Simulation summary

According to HSE, a rhenium substitutional on silicon in beta-Si3N4 (P63/m, No. 176) (charge +1, spin 1, about Cs symmetry, nucleus: Re with 4 N at 1.85 to 1.94 Å, part of the defect and with the most spin) (remark: transition-metal guests' couplings missed their lab check; the orbital term is left out, and may be large) has an axial ¹⁸⁷Re hyperfine coupling b (A∥ = a + 2b) of 72.1 MHz.
At the RPBE//r2SCAN+rVV10 level, the reaction Ga(NMe2)2* + F* + HNMe2(g) → Ga(NMe2)3* + HF(g) at a top Ga atom (originally bonded to 6 F) on GaF3 (01-12) facet at its site of sixfold coordination (2.01 nm^2 surface supercell) (remark: not checked against measurements; a state may be metastable) shows a reaction energy of the ligand's uptake of 0.37 eV.
According to r2SCAN+SOC + a Boltzmann size-effect model, Ni3Sn4 (C2/m) (averaged over orientations, single crystal with fully diffuse surfaces) (remark: not checked against measurements; its bulk resistivity comes from a calculation that missed its lab check) has a square-wire resistivity at 295 K (5 nm wide) of 50.2 μΩ cm, a square-wire resistivity at 295 K (10 nm wide) of 32.9 μΩ cm, a square-wire resistivity at 295 K (20 nm wide) of 24.2 μΩ cm and a square-wire resistivity at 295 K (50 nm wide) of 19.0 μΩ cm.
According to RPBE on rescaled r2SCAN geometries, N trapped at a vacancy of C in tungsten carbide WC (P-6m2, No. 187) (N with 6 W and 2 C neighbors, incl. vacancy formation, μ_N from NH3 with H2 released, μ_C from pure C) (remark: not checked against measurements) has a solution energy (without zero-point energy) of 0.26 eV and a solution energy (with zero-point energy from r2SCAN) of -0.15 eV.
At the TASK level, missing O atom with N added, near the boundary of amorphous HfO2 on amorphous In3GaZn2O8 (in the amorphous In3GaZn2O8, 2.9 Å away from interface 1) (remark: one site in one model; the glass itself may hold the carrier; includes a wider rearrangement of the stack; its depth differs with its charge; the same calculation in HSE06 missed its lab check) shows a transition level above valence band of amorphous In3GaZn2O8 (+4/+3) of 0.01 eV.
According to ωB97M-V/SMD//B3LYP-D4 with no outer waters and a literature proton hydration energy, the formation of [Cd(SO4)(OH)(H2O)3]⁻ from aqueous [Cd(SO4)(H2O)5] with release of H2O and H⁺ (ligand, in any protonation state: sulfate) (remark: this method missed its lab check; the method's mean absolute error on like measurements is 4.1 log units) has a pKa at 25 °C of 10.4 and a standard Gibbs energy of reaction at 25 °C of 59.4 kJ/mol.
At the HSEsol level, the complex formed by a nitrogen substitutional on oxygen and a chlorine substitutional on oxygen in cuprite (Cu2O) (lowest formation energy configuration for each q) (remark: the supercell may bias an open shell's anisotropy; not checked against measurements) shows a slope of the formation energy with tensile biaxial strain in the (001) plane (charge +1, Fermi level at the valence band top, minimum over orientations) of -42 meV/%, a slope of the formation energy with tensile biaxial strain in the (001) plane (charge +1, Fermi level at the valence band top, maximum over orientations) of 3 meV/%, a slope of the formation energy with tensile strain under uniaxial stress along [110] (charge +1, Fermi level at the valence band top, minimum over orientations) of -25 meV/% and a slope of the formation energy with tensile strain under uniaxial stress along [110] (charge +1, Fermi level at the valence band top, maximum over orientations) of 3 meV/%.
According to HSE, Ag on Ga's site in zinc-blende GaP (F-43m) (in its lowest form at each charge) (remark: not checked against measurements) has a lowest principal value of the elastic dipole (positive if it expands the crystal) (charge -1, Fermi level at the valence band top) of -2.4 eV, a middle principal value of the elastic dipole (positive if it expands the crystal) (charge -1, Fermi level at the valence band top) of 4.8 eV and a highest principal value of the elastic dipole (positive if it expands the crystal) (charge -1, Fermi level at the valence band top) of 4.8 eV.
According to r2SCAN molecular dynamics, a recoiling Al atom in aluminum arsenide AlAs (F-43m, No. 216) (PKA bonded to 4 As, 144-atom supercell, 0 K, recoil along [0.34 0.92 -1], 49° from the direction to a bonded neighbor, impact parameter 1.0 Å relative to the Al atom 3.9 Å ahead) (remark: not checked against measurements) has an energy stored in the relaxed damage (after a recoil of 9.95 eV) of 5.43 eV.
According to RPBE + transition-state theory with a kT/h prefactor, a Ge dangling bond (backed by two O and one Ge) near the interface of GeO2 on Ge(001) (model 2) (1.1 Å into the amorphous GeO2 from interface 1, total charge 0, reaction: Ge-H + H′2 → Ge-H′ + HH′) (remark: one path at one site in one model; not checked against measurements) has a log10 of the zero-point-corrected forward rate per second (at 125 °C) of -20.9, a log10 of the zero-point-corrected forward rate per second (at 400 °C) of -6.9, a log10 of the zero-point-corrected reverse rate per second (at 125 °C) of -13.0 and a log10 of the zero-point-corrected reverse rate per second (at 400 °C) of -2.2.
According to RPBE on r2SCAN geometries, a palladium substitutional on nickel in nickel silicide Ni2Si (Pnma, No. 62) (most favorable crystallographically distinct site, rich conditions limited only by the pure elements or spontaneous vacancies, no other intermetallics or compounds included) (remark: not checked against measurements) has a solution energy (Ni-rich, Pd from bulk Pd) of 0.12 eV and a solution energy (Si-rich, Pd from bulk Pd) of -0.65 eV.
At the PBEsol ΔSCF on r2SCAN+rVV10 geometries level, a Cu atom (in CuH3N2; bonded to N, and to O of the surface) of the adsorbed product of the step O-Cu(hfac)* + N2H4 → O-Cu(NHNH2)* + Hhfac (earlier: Cu(hfac)2 binds at O-H and loses hfac as Hhfac) on α-cristobalite SiO2(101) surface with 4.9 single silanol groups per nm² (coverage 0.61 × 10¹⁴ cm⁻²) (remark: not checked against measurements; the product may have lower forms; less sure for a transition metal in a compound) shows a core-level Cu 2p3/2 binding-energy shift (relative to Cu bonded to 2 O and 2 C in gaseous Cu(hfac)(vtms)) of -0.55 eV.
According to r2SCAN molecular dynamics, the recoil ejection of O from the surface of uncovered (-111) face of ZrO2 in the monoclinic phase (θ = 25° from the outward normal, φ random over open azimuths, highest atom O with 2 O-Zr surface bonds, ER = 13.18 eV, 1.33 nm² cell, T = 0 K, one trajectory) has a force pulling the O back (at 5.11 fs) of 4.74 eV/Å, a force pulling the O back (at 9.92 fs) of 5.52 eV/Å, a force pulling the O back (at 16.31 fs) of 3.47 eV/Å, a force pulling the O back (at 23.44 fs) of 2.49 eV/Å, a force pulling the O back (at 32.38 fs) of 1.72 eV/Å and a force pulling the O back (at 44.7 fs) of 0.98 eV/Å.
At the r2SCAN molecular dynamics level, the recoil ejection of GaF from the surface of initially clean amorphous InGaZnO4 in which O is replaced by 2 F, 3.4 per square nanometre (kick along the outward normal to the group GaF as a whole with ligands that it shared with its neighbours, which has 2 Ga-O, 2 Ga-F and 1 F-Zn bonds to the surface and whose Ga lies 1.52 Å below the highest atom, 1.16 nm² cell at 0 K, one trajectory after a recoil of 14.89 eV, the departing fragment being the kicked atoms with any ligands that hung on them, less any that have broken away) (remark: a learned potential made the glass) shows a magnetic moment within the departing fragment's atomic spheres (at 9.38 fs) of 0.00 μB, a magnetic moment within the departing fragment's atomic spheres (at 20.16 fs) of 0.00 μB, a magnetic moment within the departing fragment's atomic spheres (at 32.39 fs) of 0.00 μB, a magnetic moment within the departing fragment's atomic spheres (at 45.83 fs) of 0.00 μB, a magnetic moment within the departing fragment's atomic spheres (at 61.88 fs) of 0.00 μB and a magnetic moment within the departing fragment's atomic spheres (at 83.93 fs) of 0.00 μB.
At the HSE level, the complex formed by an oxygen substitutional on nitrogen and a lithium substitutional on gallium in wurtzite GaN (charge +1, spin 1, about C1 symmetry, nucleus: Ga with 4 N at 1.92 to 1.95 Å, 1.95 Å from the atom with the most spin) shows a quadrupole coupling eQVzz/h of ⁶⁹Ga of 13.4 MHz, a field-gradient asymmetry η of 0.55, a net spin on the atom (in its Voronoi cell) of -0.007 electrons, a net s spin on the atom (in its PAW sphere) of -0.006 electrons, a net p spin on the atom (in its PAW sphere) of -0.011 electrons and a net d spin on the atom (in its PAW sphere) of 0.009 electrons.
At the r²SCAN level, Ga on Sn's site in rutile SnO2 (P42/mnm) (net spin 1 μB at charge 0 and 0 μB at charge -1) (remark: such values missed their lab check) shows an effective phonon energy (charge 0, along the 0/-1 configuration coordinate) of 27 meV, a relaxation energy (charge -1, from the geometry of charge 0) of 0.33 eV, a Huang Rhys factor (charge -1, from the geometry of charge 0) of 4.8, an effective phonon energy (charge -1, along the 0/-1 configuration coordinate) of 37 meV and an emission width at 0 K (electron capture at charge 0) of 0.37 eV.
According to r2SCAN+rVV10//rev-vdW-DF2, the reaction CH2CHCC* → CHCHCC* + H* on Al/Ru-terminated RuAl(110) (remark: not checked against measurements; the slab's lower magnetic state isn't used) has a reaction energy (each species adsorbed separately) of -0.40 eV.
According to PW6B95-D3(BJ)//ωB97X-D3(BJ), the reactant complex of the gas-phase ligand exchange InH2Cl + BH3 → InH3 + BH2Cl (singlet) (remark: not checked against measurements) has an enthalpy at 298 K relative to the separated reactants of -120.5 kJ/mol.
At the rev-vdW-DF2 level, the reaction Al(N(CH3)2)(dmap)* → Al(dmap)* + N(CH3)2* on Al-terminated NiAl(100) (dmap: 1-dimethylamino-2-propoxide) (remark: this method puts whole depositions too far uphill) shows a reaction energy (each species adsorbed separately) of -0.09 eV.
At the r2SCAN on HSE06 geometries level, Sc on Si's site next to interstitial C in 4H-SiC (P63mc) (4H polytype, charge -2, spin 1/2, on the quasi-cubic site of Si, about Cs symmetry, nucleus: C with 4 Si at 1.86 to 1.94 Å, 2.69 Å from the atom with the most spin, mean of 2 alike) shows a net spin on the atom (in its Voronoi cell) of 0.033 electrons.
At the HSE level, B on Si's site next to interstitial C in diamond cubic Si (Fd-3m) (net spin 0 μB at charge +1 and 1 μB at charge 0) (remark: one vibration describes it poorly; such values missed their lab check) shows a Huang Rhys factor (charge +1, from the geometry of charge 0) of 3.4, an effective phonon energy (charge +1, along the +1/0 configuration coordinate) of 46 meV and an effective phonon energy (charge 0, along the +1/0 configuration coordinate) of 46 meV.
At the ωB97X-D3(BJ) level, the gas-phase oxidative addition Rh(acac)(cod) + N2H4 → Rh(acac)(NH2)2(cod) (acac: acetylacetonate, cod: 1,5-cyclooctadiene) (remark: spin-contaminated) shows an activation entropy at 298 K and 1 bar (from separated reactants, singlet path) of -169.9 J/(mol K) and a zero-point contribution to the activation enthalpy (from separated reactants, singlet path) of -4.4 kJ/mol.
At the HSE level, the complex formed by a nitrogen substitutional on oxygen and a fluorine substitutional on oxygen in ordered Hf0.5Zr0.5O2 (Pc, No. 7) (polar orthorhombic phase, Hf and Zr in alternate (001) planes, charge -1, spin 1/2, on the O site with 1 Hf and 2 Zr at a mean 2.11 Å and the O site with 2 Hf and 2 Zr at a mean 2.19 Å, about C1 symmetry, nucleus: Zr with 7 O at 2.08 to 2.21 Å, 3.31 Å from the atom with the most spin) shows a net spin on the atom (in its Voronoi cell) of 0.102 electrons, a net s spin on the atom (in its PAW sphere) of 0.007 electrons and a net d spin on the atom (in its PAW sphere) of 0.073 electrons.
According to rev-vdW-DF2//r2SCAN+rVV10, B2H6 adsorbed on bare hexagonal La2O3(0001) (coverage 0.83 per nm², reacted: 1 of its B on 1 O, 3 of its H on 1 La, 1 of its B on 1 La, rearranged, and in the adsorbate 1 B-H bond opened) (remark: not checked against measurements; other products may be lower) has a reactive adsorption energy from the gas (negative if exothermic) of -1.57 eV.